## monoclinic InAg$_7$O$_4$ (P2/m)
PBEsol results
average distance from the Ag site to its 2 nearest neighbors: 2.074 Å

## monoclinic AgH$_4$BiO$_4$ (P2/m)
PBE+D3(BJ) results
average distance from the Ag site to its 2 nearest neighbors: 2.495 Å

## monoclinic In$_3$Ag$_5$O$_4$ (C2/m)
PBE results
average distance from the Ag site to its 2 nearest neighbors: 2.092 Å

## InAgO (C2/m)
PBE results
average distance from the Ag site to its 2 nearest neighbors: 2.143 Å